Computed values

Compound & System & Method & Remark & Result \\
\hline
GaN (gallium mononitride) & defect pair of O substituting for N and Mn substituting for Ga, charge 0, spin 5/2, about Cs symmetry, nucleus: Ga with 4 N at 1.92 to 1.96 Å, 3.17 Å from the atom with the most spin, mean of 2 alike & r2SCAN on HSE06 geometries & the isotropic part lacks core polarization; in a test radical the isotropic part was over 25% off the all-electron value & Fermi contact term for ⁶⁹Ga 9.23 MHz; dipolar hyperfine coupling T(⁶⁹Ga) (A∥ = A$_{iso}$ + 2T) 0.65 MHz \\
lone hafnium adatom on otherwise adsorbate-free β-Si$_{3}$N$_{4}$(0001) & - & r2SCAN+rVV10 & this method missed its lab check on metal adatoms; a lower site may have been missed; the adatom is metastable, as it's lower once it enters or rearranges the surface; the surface is metastable, as it has a lower form & E$_{ad}$, free-atom reference (negative for exothermic adsorption) -8.329 eV \\